rev-vdW-DF2 predicts that PbHgSe2 in Amm2 (at 4 GPa) has an average DOS within approximately ±0.2 eV of the Fermi level of 0.298 states/eV per atom and a Fermi velocity averaged over the Fermi surface of 4.643 10⁵ m/s.

optB88-vdW predicts that IrNiSi in P4/nmm, tetragonal has an average DOS within approximately ±0.2 eV of the Fermi level of 0.771 states/eV per atom.

r²SCAN predicts that EuPtAs2 in Cmcm, orthorhombic has an average DOS within approximately ±0.2 eV of the Fermi level of 0.624 states/eV per atom, a spin polarization ratio near the Fermi energy of 54.30 % and a highest spin moment of any atom of 6.462 μB.

r2SCAN-L predicts that Cu5Zn4In in P4/mmm, tetragonal (under uniaxial strain of -0.8% in the [110] direction) has an average DOS within approximately ±0.2 eV of the Fermi level of 0.226 states/eV per atom.

AM05 predicts that ScPtCuTl in F-43m, cubic has an average DOS within approximately ±0.2 eV of the Fermi level of 0.513 states/eV per atom and a Fermi velocity averaged over the Fermi surface of 5.741 10⁵ m/s.

LDA gives MgCu4Sn-type MgYNi4 (under uniaxial strain of +2% in the [110] direction) an average DOS within approximately ±0.2 eV of the Fermi level of 0.874 states/eV per atom.

BEEF-vdW predicts that Nb4W2Ta3 in P-3m1 (remark: doubtful) has an average DOS within approximately ±0.2 eV of the Fermi level of 1.078 states/eV per atom.

GW (G0W0@PBEsol) gives PtGa in Pm-3m, cubic an average DOS within approximately ±0.2 eV of the Fermi level of 0.424 states/eV per atom and a Fermi velocity averaged over the Fermi surface of 8.261 10⁵ m/s.

HSE06 predicts that Zr6GaP2 in P-62m (+3% biaxial strain in the (0001) plane, other dimensions held) has an average DOS within approximately ±0.2 eV of the Fermi level of 0.234 states/eV per atom, a strain-induced change in total energy of 34.29 meV/atom and a mean in-plane stress σ∥ (positive = tensile) of 8.940 GPa.

r2SCAN+SOC gives TiPd2In in P4/mmm, tetragonal an average DOS within approximately ±0.2 eV of the Fermi level of 0.552 states/eV per atom and a Fermi velocity averaged over the Fermi surface of 3.627 10⁵ m/s.

LDA predicts that CoNi3Cu4 in P4mm, tetragonal has an average DOS within approximately ±0.2 eV of the Fermi level of 0.917 states/eV per atom, a spin polarization ratio near the Fermi energy of -61.88 % and a highest spin moment of any atom of 1.684 μB.

PBEsol gives PuNTe in P4/nmm, tetragonal ((001) plane strained biaxially by +3%, remaining dimensions unchanged) an average DOS within approximately ±0.2 eV of the Fermi level of 1.775 states/eV per atom, a spin polarization ratio near the Fermi energy of 71.64 %, a highest spin moment of any atom of 4.013 μB, a strain-induced change in total energy of 25.30 meV/atom and a mean in-plane stress σ∥ (positive = tensile) of 7.007 GPa.

MS1 predicts that ordered In0.6Ga0.4P in P4/mmm, tetragonal has an average DOS within approximately ±0.2 eV of the Fermi level of 0.328 states/eV per atom.

r2SCAN+SOC predicts that CaLaIrZn in Amm2, orthorhombic (under uniaxial strain of -2.25% in the [001] direction) has an average DOS within approximately ±0.2 eV of the Fermi level of 0.620 states/eV per atom and a Fermi velocity averaged over the Fermi surface of 3.641 10⁵ m/s.

LDA predicts that HfWCSi in R3m, rhombohedral has an average DOS within approximately ±0.2 eV of the Fermi level of 0.428 states/eV per atom and a Fermi velocity averaged over the Fermi surface of 3.913 10⁵ m/s.

HSE06 gives Nb4MoIr3 in I4/mmm an average DOS within approximately ±0.2 eV of the Fermi level of 0.760 states/eV per atom.

LAK gives HfTa4C4P in I4/mmm, tetragonal an average DOS within approximately ±0.2 eV of the Fermi level of 0.312 states/eV per atom.

r²SCAN predicts that MnIr2Sn4 in R-3m, rhombohedral (remark: not the ground state; doubtful: it relaxed to a cell whose proportions differ from the given one's by over 8%) has an average DOS within approximately ±0.2 eV of the Fermi level of 0.255 states/eV per atom, a spin polarization ratio near the Fermi energy of -7.21 %, a Voigt–Reuss–Hill shear modulus of 20.25 GPa, an aggregate Young's modulus Y (VRH) of 56.97 GPa, a C11 of 175.5 GPa and a C12 of 124.3 GPa.

LDA+U gives LuNiSi in I41md, tetragonal (lattice fixed to that of CeNiSi) an average DOS within approximately ±0.2 eV of the Fermi level of 0.684 states/eV per atom.

SCAN+rVV10 gives Nb2WMo5 in Imm2 an average DOS within approximately ±0.2 eV of the Fermi level of 0.447 states/eV per atom.

LDA predicts that GdNb2Al4 in I4/mmm, tetragonal has an average DOS within approximately ±0.2 eV of the Fermi level of 0.684 states/eV per atom, a spin polarization ratio near the Fermi energy of -12.27 % and a highest spin moment of any atom of 6.994 μB.

MS2 predicts that VMn2 in Fd-3m, cubic has an average DOS within approximately ±0.2 eV of the Fermi level of 1.289 states/eV per atom.

r²SCAN predicts that SrS4 in C2/c, monoclinic has an average DOS within approximately ±0.2 eV of the Fermi level of 0.475 states/eV per atom.

HSE06 predicts that Ti5In3 in Cmmm, orthorhombic has an average DOS within approximately ±0.2 eV of the Fermi level of 0.741 states/eV per atom.